Calculated properties

When a Ga atom (neighbours O at 1.84, 1.85, 1.85 and 1.90 Å; nearest metal Ga at 3.05 Å; 4.12 Å from the defect) at an O vacancy (charge +1; the missing O was bonded to 1 In, 1 Ga and 2 Zn; nearest metals Ga at 1.6 Å, Zn at 2.1 Å, In at 2.3 Å, Zn at 2.7 Å and Ga at 3.4 Å) in a-InGaZnO4 obtained at a quenching rate of 270 K ps⁻¹ is calculated with DFT (r2SCAN) (remark: not checked against measurements; a learned potential made the glass; the structure isn't a minimum in HSE06; this method's Ga and In couplings were 30 to 70% too small in two measured radicals; the isotropic part lacks core polarization; this form is never the stable one in HSE06), the Ga-69 isotropic HFCC is 61.4 MHz, the ⁶⁹Ga hyperfine tensor eigenvalue closest to zero is 56.9 MHz, the ⁶⁹Ga hyperfine coupling Ayy (intermediate-magnitude principal value) is 57.4 MHz and the principal value of A(⁶⁹Ga) with the largest magnitude is 70.0 MHz.
When a Ga atom (neighbours O at 1.80, 1.83, 1.87 and 1.91 Å; nearest metal Zn at 3.05 Å; 4.17 Å from the defect) at an O vacancy (charge +1; the missing O was bonded to 1 In, 1 Ga and 1 Zn; nearest metals Ga at 1.7 Å, Zn at 2.0 Å, In at 2.5 Å, Ga at 3.1 Å and In at 3.5 Å) in amorphous In-Ga-Zn-O (In:Ga:Zn = 1:3:2) is calculated with HSE06 on r2SCAN geometries (remark: not checked against measurements; a learned potential made the glass; this method's Ga and In couplings were 30 to 70% too small in two measured radicals; the isotropic part lacks core polarization; this form is never the stable one in HSE06), the Ga-69 isotropic HFCC is 51.4 MHz, the ⁶⁹Ga hyperfine tensor eigenvalue closest to zero is 47.3 MHz, the ⁶⁹Ga hyperfine coupling Ayy (intermediate-magnitude principal value) is 47.5 MHz and the principal value of A(⁶⁹Ga) with the largest magnitude is 59.3 MHz.
We ran DFT (r2SCAN) on a Ga atom (neighbours O at 1.79, 1.82, 1.86 and 1.88 Å; nearest metal Ga at 3.10 Å; 4.55 Å from the defect) at an O vacancy (charge +1; the missing O was bonded to 2 Ga and 2 Zn; nearest metals Ga at 1.8 Å, Zn at 2.1 Å, Ga at 2.4 Å, Zn at 2.5 Å and Ga at 3.4 Å) in amorphous Ga-Zn oxide (Ga:Zn = 2:1) (remark: not checked against measurements; a learned potential made the glass; this method's Ga and In couplings were 30 to 70% too small in two measured radicals; the isotropic part lacks core polarization; this form is never the stable one in HSE06) and found that its Ga-69 isotropic HFCC is 66.4 MHz, its ⁶⁹Ga hyperfine tensor eigenvalue closest to zero is 63.3 MHz, its ⁶⁹Ga hyperfine coupling Ayy (intermediate-magnitude principal value) is 63.7 MHz and its principal value of A(⁶⁹Ga) with the largest magnitude is 72.0 MHz.
When a Ga atom (neighbours O at 1.87, 1.90 and 1.90 Å; H at 1.72 Å; nearest metal Ga at 2.89 Å; 1.57 Å from the defect) at an O vacancy holding one H (charge 0; as H on metal; the missing O was bonded to 3 Ga; nearest metals Ga at 1.6 Å, Ga at 2.0 Å, Ga at 2.1 Å, Ga at 3.3 Å and Ga at 3.4 Å) in a-Ga2O3 is calculated with DFT (r2SCAN) (remark: not checked against measurements; a learned potential made the glass; this method's Ga and In couplings were 30 to 70% too small in two measured radicals; the isotropic part lacks core polarization; this form is never the stable one in HSE06), the Ga-69 isotropic HFCC is 597 MHz, the ⁶⁹Ga hyperfine tensor eigenvalue closest to zero is 568 MHz, the ⁶⁹Ga hyperfine coupling Ayy (intermediate-magnitude principal value) is 570 MHz and the principal value of A(⁶⁹Ga) with the largest magnitude is 653 MHz.
We ran HSE06 on r2SCAN geometries on a Ga atom (neighbours O at 1.90, 1.91, 1.93, 1.95 and 1.96 Å; nearest metal Ga at 2.89 Å; 4.76 Å from the defect) at an O vacancy holding one H (charge 0; as H on metal; the missing O was bonded to 2 Ga and 1 Zn; nearest metals Ga at 1.9 Å, Ga at 2.0 Å, Zn at 2.3 Å, Ga at 3.2 Å and Ga at 3.3 Å) in non-crystalline Ga-Zn oxide of metal composition Ga:Zn = 5:1 (remark: not checked against measurements; a learned potential made the glass; it may ionize in a larger cell; this method's Ga and In couplings were 30 to 70% too small in two measured radicals; the isotropic part lacks core polarization; this form is never the stable one in HSE06) and found that its Ga-69 isotropic HFCC is 44.5 MHz, its ⁶⁹Ga hyperfine tensor eigenvalue closest to zero is 43.6 MHz, its ⁶⁹Ga hyperfine coupling Ayy (intermediate-magnitude principal value) is 43.9 MHz and its principal value of A(⁶⁹Ga) with the largest magnitude is 46.0 MHz.
When a Ga atom (neighbours O at 1.83, 1.91, 1.92 and 1.95 Å; nearest metal Zn at 2.78 Å; 1.81 Å from the defect) at an O vacancy (charge +1; the missing O was bonded to 2 Ga and 2 Zn; nearest metals Ga at 1.8 Å, Ga at 1.8 Å, Zn at 2.3 Å, Zn at 2.4 Å and Zn at 3.5 Å) in amorphous Ga-Zn oxide (Ga:Zn = 1:1) is calculated with DFT (r2SCAN) (remark: not checked against measurements; a learned potential made the glass; this method's Ga and In couplings were 30 to 70% too small in two measured radicals; the isotropic part lacks core polarization; this form is never the stable one in HSE06), the Ga-69 isotropic HFCC is 189 MHz, the ⁶⁹Ga hyperfine tensor eigenvalue closest to zero is 177 MHz, the ⁶⁹Ga hyperfine coupling Ayy (intermediate-magnitude principal value) is 180 MHz and the principal value of A(⁶⁹Ga) with the largest magnitude is 210 MHz.
When a Ga atom (neighbours O at 1.81, 1.85, 1.87 and 1.90 Å; nearest metal Ga at 3.19 Å; 6.79 Å from the defect) at an O vacancy holding one H (charge 0; as H on metal; the missing O was bonded to 1 In, 2 Ga and 1 Zn; nearest metals Ga at 1.8 Å, Zn at 2.1 Å, In at 2.3 Å, Ga at 2.5 Å and Ga at 3.5 Å) in amorphous In-Ga-Zn-O (In:Ga:Zn = 1:4:1) is calculated with HSE06 on r2SCAN geometries (remark: not checked against measurements; a learned potential made the glass; it may ionize in a larger cell; this method's Ga and In couplings were 30 to 70% too small in two measured radicals; the isotropic part lacks core polarization; this form is never the stable one in HSE06), the Ga-69 isotropic HFCC is 189 MHz, the ⁶⁹Ga hyperfine tensor eigenvalue closest to zero is 185 MHz, the ⁶⁹Ga hyperfine coupling Ayy (intermediate-magnitude principal value) is 185 MHz and the principal value of A(⁶⁹Ga) with the largest magnitude is 197 MHz.
When a Ga atom (neighbours O at 1.84, 1.85 and 1.89 Å; nearest metal Zn at 3.09 Å; 1.8 Å from the defect) with the most spin in its sphere at an O vacancy (charge +1; the missing O was bonded to 2 In, 1 Ga and 1 Zn; nearest metals Ga at 1.8 Å, Zn at 1.9 Å, In at 2.7 Å, In at 2.7 Å and Zn at 3.3 Å) in amorphous In-Ga-Zn-O (In:Ga:Zn = 2:1:2) is calculated with DFT (r2SCAN) (remark: not checked against measurements; a learned potential made the glass; this method's Ga and In couplings were 30 to 70% too small in two measured radicals; the isotropic part lacks core polarization; this form is never the stable one in HSE06), the Ga-69 isotropic HFCC is 932 MHz, the ⁶⁹Ga hyperfine tensor eigenvalue closest to zero is 884 MHz, the ⁶⁹Ga hyperfine coupling Ayy (intermediate-magnitude principal value) is 885 MHz and the principal value of A(⁶⁹Ga) with the largest magnitude is 1026 MHz.